S_F (site 1 of 2) in Fr₂KCdF₆ (space group No. 87) (sublattice concentration 1/18) was studied in HISS (remark: doubtful: the average over energy may be far from the value at the Fermi level itself, and can even change the other way), where its DOS near E_F (about ±0.4 eV) equals 0.419 states/eV per atom. Within optB88-vdW, neutral Va_Mg (12-fold site) in SrMg₈Zn₄ (space group No. 12) (26-atom host supercell) is found to have a DOS near E_F (about ±0.4 eV) of 0.387 states/eV per atom. HfNiPdSn (space group No. 216) was studied in r²SCAN+rVV10, where its DOS near E_F (about ±0.4 eV) equals 0.443 states/eV per atom and its mixing energy relative to HfPd₂Sn and HfNi₂Sn in the Fm3̄m structure equals 39.54 meV/atom. Pd₁₃Cu₃ (space group No. 38) was studied in N12, where its DOS near E_F (about ±0.4 eV) equals 1.447 states/eV per atom. Within r²SCAN+SOC, La₂ScAg (space group No. 99) is found to have a DOS near E_F (about ±0.4 eV) of 1.335 states/eV per atom. Within GAM, S_N in Zr₃InN₂ (space group No. 194) (sublattice concentration 1/12) is found to have a DOS near E_F (about ±0.4 eV) of 0.420 states/eV per atom. A neutral Zr vacancy in ZrTi4N2 (space group R-3m) (28-atom cell) was studied in r2SCAN, where its DOS near E_F (about ±0.4 eV) equals 0.782 states/eV per atom. Within HSE06+D3(BJ), Au_Ta in 2H-tantalum diselenide (space group No. 194) (sublattice concentration 1/8) (remark: doubtful: the cells may differ in a second way, such as a distortion that only some of them made, so their differences needn't come from the stated change) is found to have a DOS near E_F (about ±0.4 eV) of 0.270 states/eV per atom. Yb₂CoNi₃Si₄ (space group No. 21) was studied in AM05 (remark: 4f moments left out), where its DOS near E_F (about ±0.4 eV) equals 0.636 states/eV per atom, its DOS spin polarization near E_F equals 0.58 % and its largest on-site spin moment equals 0.118 Bohr magnetons. Within HSE06, Y2Pt9Sb (space group P4/mmm) is found to have a DOS near E_F (about ±0.4 eV) of 0.375 states/eV per atom. Within r2SCAN, neutral Sc_Nb in Ba₃ScNb₂O₉ (space group No. 164) (45-atom host supercell) (remark: doubtful: the average over energy may be far from the value at the Fermi level itself, and can even change the other way) is found to have a DOS near E_F (about ±0.4 eV) of 0.152 states/eV per atom. Within HISS, Sn_Al (site 1 of 6) in RhCu₃Al₆ (space group No. 156) (sublattice concentration 1/18) is found to have a DOS near E_F (about ±0.4 eV) of 0.164 states/eV per atom.